Simulation summary

| Compound | Space group | System | Theory | Remark | Result |
|---|---|---|---|---|---|
| ScB4N5 | I-4m2 | - | LAK | doubtful: the gap is so narrow that the bands may be crossed or inverted | calculated direct gap E_g,dir 1.389 eV |
| ZrTiNb2N4 | Pmmm | - | AM05 | - | mean density of states in a window of roughly ±0.2 eV centred on E_F 0.458 states/eV per atom |
| BaCaSe2 | P4/mmm | - | RPA@r2SCAN | - | alloy formation enthalpy from the Fm-3m parent compounds BaSe and CaSe 109.1 meV/atom |
| SbSO3F | P21/m, #11 | - | hybrid DFT (HSE06) | without LO-TO splitting | maximum zone-center phonon frequency (no LO-TO splitting) 1030 cm-1 |
| L12 Pt3Ag | Pm-3m | +0.8% uniaxial strain along [001] | rVV10 | - | average Fermi velocity 3.944 10⁵ m/s; strain energy E_s 0.323 meV/atom; tension-positive uniaxial stress 0.766 GPa |
| Cs2LiTlCl6 | Fm-3m, #225 | - | DFT (PBEsol) | - | calculated direct gap E_g,dir 1.602 eV |
| B4P2AsSb | R3m, #160 | at 6 gigapascals | DFT (r2SCAN) | - | average volume per atom 13.2 Å^3/atom |
| InYAuAg | F-43m, #216 | - | DFT (r2SCAN) | - | bulk modulus B_0 94 GPa |
| Rb2GeF4Br2 | I4/mmm, #139 | - | SevenNet-0 (machine-learned potential) | - | ΔE_f -2.20 eV/atom |
| TaTiFe4 | F-43m | - | hybrid DFT (HSE06) | doubtful | magnetic moment 1.43 Bohr magnetons per atom |
| BaPtCd3 | I4mm, #107 | - | SevenNet-l3i5 (machine-learned potential) | - | ΔE_f -0.45 eV/atom |
| YTiPt4Al2 | P-6m2, #187 | with the lattice vectors of YScPt4Al2 | DFT (PBEsol) | - | calculated VBM–CBM gap 0.00 eV |